Calculated properties

LAK on r2SCAN geometries run on amorphous InGaZnO4 of low density (5.24 g/cm³), Zn atom (bonded to 3 O and 1 H; to 4 O without the defect; 1.71 Å from the defect) at interstitial H (charge -1; as H on metal; nearest metals Zn at 1.6 Å, Zn at 1.7 Å, In at 3.3 Å, Zn at 3.4 Å and Zn at 3.4 Å) (remark: such values missed their lab check; a learned potential made the glass; usually not the lowest form at this charge) finished: nuclear quadrupole coupling constant C_Q of ⁶⁷Zn = -14.5 MHz